{"formula": "Cu2LiKTe2", "sg": "P-3m1", "xc": "DFT-PBE", "formation energy [eV per atom]": -0.57}
{"formula": "Nb4Pb3Ca3S16", "sg": "C2/m", "xc": "DFT (LDA)", "remark": "doubtful: it includes the strain energy of another functional's geometry", "formation energy [eV per atom]": -1.04}
{"formula": "Ag5In3O4", "sg": "Pm", "xc": "DFT-PBE", "formation energy [eV per atom]": -0.37}
{"formula": "AuSbPCl", "sg": "P3m1", "xc": "PBE+D3(BJ)", "formation energy [eV per atom]": 0.01}
{"formula": "MgCu2ZnO4", "sg": "P3m1", "xc": "DFT-PBE", "remark": "doubtful: it includes the strain energy of another functional's geometry", "formation energy [eV per atom]": -1.20}
{"formula": "Pt3TaS6Se2", "sg": "P2/m", "xc": "optB88-vdW", "remark": "doubtful: it includes the strain energy of another functional's geometry", "formation energy [eV per atom]": -0.61}
{"formula": "L10 FePd", "sg": "P4/mmm", "case": "spins ferromagnetic", "xc": "vdW-DF-C09", "remark": "doubtful: it includes the strain energy of another functional's geometry", "formation energy [eV per atom]": -0.02}
{"formula": "PaN", "sg": "P63/mmc", "xc": "rev-vdW-DF2", "formation energy [eV per atom]": -1.33}
{"formula": "WHfO5", "sg": "Pm", "xc": "DFT (r2SCAN)", "formation energy [eV per atom]": -2.87}
{"formula": "Ag5PS4I2", "sg": "Amm2", "xc": "DFT-PBE", "remark": "doubtful: it includes the strain energy of another functional's geometry", "formation energy [eV per atom]": -0.19}
{"formula": "Sn2Ag2Ni3Pd", "sg": "Pm", "xc": "SevenNet-l3i5 (machine-learned potential)", "formation energy [eV per atom]": -0.11}
{"formula": "MnSi2 (manganese disilicide)", "sg": "I4/mcm", "xc": "DFT-PBEsol", "formation energy [eV per atom]": -0.36}
{"formula": "PbSnO3", "sg": "R32", "xc": "PBE+D3", "remark": "doubtful: it includes the strain energy of another functional's geometry", "formation energy [eV per atom]": -1.25}
{"formula": "B3P2Sb", "sg": "Imm2", "xc": "DFT-PBEsol", "remark": "doubtful: it includes the strain energy of another functional's geometry", "formation energy [eV per atom]": -0.10}
{"formula": "Hf3Sn3N8", "sg": "Imm2", "xc": "DFT-PBE", "remark": "doubtful: it includes the strain energy of another functional's geometry", "formation energy [eV per atom]": -0.62}
{"formula": "HfSi (hafnium monosilicide)", "sg": "Cmmm", "xc": "MACE-MPA-0 (machine-learned potential)", "formation energy [eV per atom]": -0.44, "measured": "HfSi (Pnma): formation enthalpy -142 kJ/mol (298 K)"}